Simulation summary

With DD-PBE0 on HSE06 geometries, we obtain for Mg on Si's site in beta-Si3N4 in P63/m (charge 0, spin 1, about Cs symmetry, nucleus: Mg with 4 N at 1.91 to 2.02 Å, part of the defect, 1.98 Å from the atom with the most spin) a net spin on the atom (in its Voronoi cell) of -0.002 electrons.
With DD-PBE0 on HSE06 geometries, we obtain for substitutional antimony next to the silicon self-interstitial in Si (charge 0, spin 1/2, about Cs symmetry, nucleus: Si with 4 Si at 2.30 to 2.36 Å, 3.69 Å from the atom with the most spin, mean of 2 alike) a net spin on the atom (in its Voronoi cell) of 0.020 electrons.